First-principles data

1. tetragonal InNi₂Sc₂ [P4/mbm]: r2SCAN formation enthalpy -0.53 eV per atom
2. γ-lithium orthothiophosphate: r2SCAN+rVV10 formation enthalpy -1.08 eV per atom